compound	symmetry	case	functional	remark	V_rel (q = -2, EF = VBM) [Å^3]	relaxation volume in charge state -2 with the Fermi level at the conduction band minimum [Å^3]	change in formation energy per unit tensile biaxial strain in the (001) plane for charge state -2 with the Fermi level at the valence band maximum [meV/%]	rate of change of the formation energy with uniaxial-stress tensile strain along [100], q = -2, Fermi energy at the valence band edge, lowest value over orientations [meV/%]	maximum strain derivative of the defect formation energy over orientations, uniaxial tension along [100], charge state -2, Fermi level at the VBM [meV/%]
alpha-Al2O3	R-3c	substitutional Hf on the Al site next to an Al vacancy, charge-state-specific ground-state geometry	r2SCAN	not checked against measurements	13.6	-2.3	-389	-166	-87